{"compound": "ordered Mg0.375Zn0.625O", "space_group": "P3m1, trigonal", "system": "+3% uniaxial strain along [1-100]", "method": "SevenNet-0 (machine-learned potential)", "energy relative to the unstrained structure [meV atom⁻¹]": 3.997, "σ_uniaxial (tensile > 0) [GPa]": 3.554}
{"compound": "B20 cobalt monosilicide", "space_group": "P213, cubic", "system": "+2.4% biaxial strain in the (111) plane, other dimensions held", "method": "PBE", "energy relative to the unstrained structure [meV atom⁻¹]": 19.23, "avg. in-plane stress (+ = tension) [GPa]": 11.02}
{"compound": "WMo", "space_group": "Cmmm", "system": "+1.5% biaxial strain in the (010) plane", "method": "PBE", "remark": "doubtful", "energy relative to the unstrained structure [meV atom⁻¹]": 9.286}
{"compound": "Ag3Cu3Sn2", "space_group": "Pmm2, orthorhombic", "system": "+0.75% biaxial strain in the (100) plane", "method": "LDA", "remark": "doubtful", "energy relative to the unstrained structure [meV atom⁻¹]": 0.558}
{"compound": "Sn2GeSeTe2", "space_group": "P-3m1, trigonal", "system": "-0.8% biaxial strain in the (0001) plane", "method": "PBE", "remark": "doubtful", "energy relative to the unstrained structure [meV atom⁻¹]": 0.860}
{"compound": "NbMo3S8", "space_group": "Imm2, orthorhombic", "system": "+0.8% biaxial strain in the (010) plane", "method": "PBE+D3(BJ)", "energy relative to the unstrained structure [meV atom⁻¹]": 1.859, "avg. in-plane stress (+ = tension) [GPa]": 2.084}
{"compound": "ordered Hf0.5Zr0.5O2", "space_group": "P21/m, monoclinic", "system": "-1% biaxial strain in the (010) plane", "method": "PET-MAD-S 1.6 (machine-learned potential)", "energy relative to the unstrained structure [meV atom⁻¹]": 2.172, "avg. in-plane stress (+ = tension) [GPa]": -3.200}
{"compound": "NiGe2", "space_group": "Cmce", "system": "+1% biaxial strain in the (001) plane", "method": "SevenNet-0 (machine-learned potential)", "energy relative to the unstrained structure [meV atom⁻¹]": 1.175, "avg. in-plane stress (+ = tension) [GPa]": 1.220}